Simulation summary

Q: What does r²SCAN+rVV10 give for Na2NbSe3 (P-31m) (remark: the magnetic order is undecided)?
A: The net spin moment is 0.17 Bohr magnetons per atom.

Q: What does r2SCAN give for monoclinic La6O10 (C2/m, #12)?
A: The signed distance to the hull of all other phases (positive above) is 4 meV/atom.

Q: What does r2SCAN give for hexagonal Fe3Sc3Si2B (P-62m, #189)?
A: The max. atomic moment is 2.62 μ_B, the net magnetization is 0.00 T, the absolute value of the spin polarization at E_F is 0.00 % and the E(lowest non-FM order) − E(FM) is -6 meV per magnetic atom.

Task: estimate the r²SCAN+U result for K3V2O6 (I4/mmm).
Answer: calculated E_gap 0.99 eV

Q: What does r2SCAN give for orthorhombic Ni8VSi2 (Immm, #71)?
A: The mass per unit volume is 7.93 g/cc, the signed distance to the hull of all other phases (positive above) is 27 meV/atom, the cohesive energy is 5.02 eV atom⁻¹ and the DOS at E_F is 0.35 per eV per atom.

Q: What does r2SCAN give for rhombohedral NbAg2O3 (R-3, #148)?
A: The mass per unit volume is 6.74 g/cc, the signed distance to the hull of all other phases (positive above) is 15 meV/atom, the cohesive energy is 5.18 eV atom⁻¹ and the DOS at E_F is 0.04 per eV per atom.

Task: estimate the r²SCAN+rVV10 result for monoclinic Ag2TeO2 (Pc, #7).
Answer: average volume per atom 16.3 Å3/atom

Q: What does PET-MAD, harmonic, on a structure that the potential relaxed and DFT didn't give for Sr3Nb2As4 (Pmn21)?
A: The wavenumber of the lowest-lying q = 0 optical phonon computed with an ML potential (negative for an unstable mode) is 41 cm^-1, the highest zone-centre mode wavenumber from an ML force field neglecting LO/TO splitting is 281 cm^-1, the MLIP-predicted frequency of the softest cell-doubling mode (negative for an unstable mode) is 22 cm^-1, the wavenumber of the largest imaginary mode from a machine-learned force field (written as negative, 0 if absent) is 0 cm^-1, the upper limit of the phonon spectrum predicted by an ML potential is 282 cm^-1 and the ⟨ω_ph⟩ (ML potential) is 140 cm^-1.

Task: estimate the r2SCAN result for tetragonal Cu5Zr3 (I4/mmm, #139).
Answer: mass per unit volume 7.77 g/cc, signed distance to the hull of all other phases (positive above) 103 meV/atom, cohesive energy 4.65 eV atom⁻¹ and DOS at E_F 0.89 per eV per atom

Task: estimate the r²SCAN+rVV10 result for Cu7P (Fm-3m) (no spin).
Answer: E_form 0.02 eV atom⁻¹

Task: estimate the r2SCAN result for cubic Co16Mn9Si7 (Fm-3m, #225).
Answer: E_form -0.45 eV atom⁻¹

Task: estimate the r2SCAN result for the (1-10) facet of triclinic CsK4BaMg8Ga8(NO)F48·2H2O (P1, #1).
Answer: surface energy σ 0.53 J/m2

Task: estimate the r2SCAN result for tetragonal Au3Mn2 (I4/mmm, #139).
Answer: mass per unit volume 13.97 g/cc, cohesive energy 3.67 eV atom⁻¹ and DOS at E_F 0.268 per eV per atom

Q: What does r2SCAN give for LiAgVO4 (Imma)?
A: The G is 21 GPa and the modulus of elasticity in tension is 60 GPa.

Q: What does r2SCAN give for orthorhombic HfCaO (Cmcm, #63) (remark: the magnetic order is undecided)?
A: The max. atomic moment is 0.07 μ_B, the net magnetization is 0.01 T and the absolute value of the spin polarization at E_F is 12 %.

Task: estimate the r2SCAN result for the (11-22) facet of trigonal Co2Mn6Ti3Zr (P3m1, #156).
Answer: surface energy σ 2.06 J/m2

Task: estimate the r²SCAN+U result for orthorhombic Ni2P2O7 (Fdd2, #43).
Answer: max. atomic moment 1.72 μ_B, net magnetization 0.00 T and E(lowest non-FM order) − E(FM) -1 meV per magnetic atom

Task: estimate the r²SCAN+rVV10 result for monoclinic TeS7 (P21/c, #14).
Answer: bulk modulus K 10 GPa

Q: What does r2SCAN give for orthorhombic CuVSi (Pmma, #51)?
A: The mass per unit volume is 6.25 g/cc, the signed distance to the hull of all other phases (positive above) is 100 meV/atom, the cohesive energy is 4.69 eV atom⁻¹ and the DOS at E_F is 0.49 per eV per atom.

Task: estimate the r²SCAN+DMFT at 600 K with a fixed double counting, paramagnetic result for CrB-type CoY (Cmcm, #63) (double counting: fixed, bands: r2scan, kelvin: 600).
Answer: band gap of the paramagnetic state from DMFT 0.0 eV, DMFT mass enhancement 1.32, Sommerfeld coefficient γ per formula unit from DMFT 5.6 mJ/(mol K²), largest long-time local moment (z component, paramagnetic DMFT) 0.20 μ_B and largest unscreened (instantaneous) local moment along one axis within DMFT 1.42 μ_B

Q: What does r²SCAN+rVV10 give for Cs2HgSnO4 (I-4)?
A: The net spin moment is 0.00 Bohr magnetons per atom.

Q: What does r2SCAN give for orthorhombic Sr2B (Cmcm, #63)?
A: The net spin moment is 0.00 Bohr magnetons per atom.

Q: What does r2SCAN give for tetragonal Au2VN (I4/mmm, #139)?
A: The mass per unit volume is 12.63 g/cc, the signed distance to the hull of all other phases (positive above) is 341 meV/atom, the cohesive energy is 4.41 eV atom⁻¹ and the DOS at E_F is 0.50 per eV per atom.

Task: estimate the HSE06 result for orthorhombic HgNdCsPo3 (Cmcm, #63) (remark: 4f levels left out).
Answer: calculated minimum direct band gap 0.95 eV

Q: What does r2SCAN give for WCuSi (P-3m1)?
A: The net spin moment is 0.00 Bohr magnetons per atom.

Q: What does r2SCAN give for Mn3CoNi2 (C2/m)?
A: The E_form is -0.04 eV atom⁻¹.

Task: estimate the r²SCAN+rVV10 result for SiSe (Pnma).
Answer: mass per unit volume 4.06 g/cc, signed distance to the hull of all other phases (positive above) 404 meV/atom and cohesive energy 3.73 eV atom⁻¹

Q: What does r2SCAN give for the (013) facet of orthorhombic NiWB (Pnma, #62) (no spin)?
A: The WF is 4.85 eV.

Task: estimate the r2SCAN result for trigonal Fe8WTaSc2 (P3m1, #156).
Answer: max. atomic moment 2.59 μ_B, net magnetization 1.13 T, absolute value of the spin polarization at E_F 35 % and E(lowest non-FM order) − E(FM) 11.9 meV per magnetic atom

Q: What does r²SCAN+rVV10 give for orthorhombic Zn3SiAs4 (Pmna, #53)?
A: The mass per unit volume is 5.08 g/cc, the cohesive energy is 2.93 eV atom⁻¹ and the DOS at E_F is 0.475 per eV per atom.

Q: What does r2SCAN give for the (001) surface of KLiLa5MoTc4O18 (Pc) (remark: may be polar)?
A: The surface energy σ is 1.40 J/m2.

Q: What does r2SCAN give for the (016) surface of CoSi (P21/c) (no spin)?
A: The surface energy σ is 2.14 J/m2.